Simulation summary

crystal, system, functional, remark, initial-state chemical shift of the In 1s binding energy from its mean in the defect-free film [eV], "ΔE_B(In 1s, initial state) with respect to the same site in the defect-free cell [eV]"
non-crystalline InGaZnO₄, "In atom (bonded to 5 O; to 6 O without the defect; 2.32 Å from the defect) at an O vacancy (charge +2; the missing O was bonded to 2 In and 2 Ga; nearest metals Ga at 2.2 Å, In at 2.3 Å, Ga at 2.3 Å, In at 2.7 Å and Zn at 3.0 Å)", r2SCAN, "not checked against measurements; a learned potential made the glass; includes a lasting rearrangement of the glass; without the cell's charged background, about 0.2 eV higher per unit of positive charge; with the core hole its sign may differ", 0.41, 0.38